## gas-phase dissociative ionization e⁻ + BHMe2 → BHMe + CH3⁺ + 2 e⁻
CCSD(T)//ωB97X-D3(BJ) results
remark: not checked against measurements
thermodynamic energy threshold E_thr at 0 K: 14.23 eV

## gas-phase negative ion formation via e⁻ + LaI2(OH) → LaI(OH)⁻ + I
B2GP-PLYP-D3(BJ)//ωB97X-D3(BJ) results
remark: not checked against measurements
thermodynamic energy threshold E_thr at 0 K: 2.96 eV

## reaction Rh(cod)* → Rh* + cod* on Rh(211), cod: 1,5-cyclooctadiene
harmonic transition-state theory on optB88-vdW//rev-vdW-DF2 results
remark: the same calculation in rev-vdW-DF2 missed its lab check on barriers; DFT didn't follow the whole path
log10 of the forward rate coefficient in s⁻¹ at 200 °C: -2.6
log10 of the forward rate coefficient in s⁻¹ at 300 °C: 0.0
log10 of the forward rate coefficient in s⁻¹ at 400 °C: 1.8
300 °C reverse rate constant per site at unit coverages, log10(k/s⁻¹): 1.8

## a-InGaZnO4 at a low density of 5.53 g/cm³, metal with a share of the trapped electrons at interstitial H (charge -1; with two electrons trapped on metals)
LAK ΔSCF on r²SCAN geometries results
remark: not checked against measurements; a learned potential made the glass; some sites may ionize in a larger cell; most sites include a lasting rearrangement of the glass; most sites are probably less stable than at charge +1
1σ of the Ga 2p CLS (N = 7 sites with Ga as that atom): 0.40 eV

## Ag on Cu's site in amorphous Cu50Ta50, mean over sites
RPBE on r²SCAN geometries results
remark: not checked against measurements; a learned potential made the glass; only 2 sites gave a value
E_sub with μ_Ag and μ_Cu set to the bulk elements: 0.89 eV

## bare tetragonal SrTiO3(001), TiO2-ended, etch step CH3Cl(g) → CH3 (on 1 O) + Cl (on 1 Ti) (CH3Cl breaking its C-Cl bond), 1.21 nm² cell
rev-vdW-DF2//r²SCAN+rVV10 results
remark: not checked against measurements
intrinsic activation energy (relative to the adsorbed reactant): 1.26 eV
ΔETS (relative to the separated reactants): 0.70 eV
energy barrier for the back reaction: 1.98 eV

## the gas-phase reaction SnH3(NHtBu) → SnH3 + NHtBu
a collision-limit estimate on r²SCAN-D4//PBE0-D3(BJ) results
remark: not checked against measurements
log10 of the upper-bound first-order rate constant (s⁻¹) in the high-pressure limit at 200 °C: -9.7
log10 of the upper-bound first-order rate constant (s⁻¹) in the high-pressure limit at 300 °C: -4.7
log10 of the upper-bound first-order rate constant (s⁻¹) in the high-pressure limit at 400 °C: -1.3

## amorphous Al2O3 with 7.2 OH/nm², MoO2Cl2 adsorbed on a full inhibitor layer of trichloro(propyl)silane (bound by Si(nPr)Cl3 + H* → SiC3H7Cl2* + HCl; 2.7 per nm²), slab cell with a surface area of 1.11 nm²
transition-state theory on optB88-vdW//r²SCAN+rVV10 results
remark: not checked against measurements; one patch of a glass that a learned potential made; the slab has a lower form; with estimated vibrations
Arrhenius activation energy for molecular desorption (400 °C): 0.72 eV
log10 of the rate coefficient for molecular desorption in s⁻¹ at 250 °C: 9.5
log10 of the rate coefficient for molecular desorption in s⁻¹ at 400 °C: 11.1
log10 of the rate coefficient for molecular desorption in s⁻¹ at 550 °C: 12.0